adsorbed Mo monomer on the clean (0001) surface of beta-Si<sub>3</sub>N<sub>4</sub>, unreacted with the surface
functional: r2SCAN+rVV10
remark: this method missed its lab check; the surface is metastable, as it has a lower form
adsorption energy relative to the isolated gas-phase atom (positive = exothermic): 5.11 eV

regular Hf-O bond near the interface of amorphous HfO2 on monolayer WSe2, 2.4 Å into the amorphous HfO2 from interface 1, total charge 0, reaction: Hf-O + H2O → Hf-OH + H-O
functional: RPBE
remark: one path at one site in one model; the end is hardly a minimum; the products have a lower arrangement; not checked against measurements
ΔE<sub>FS</sub> vs. neutral site + H<sub>2</sub>O(g): 1.14 eV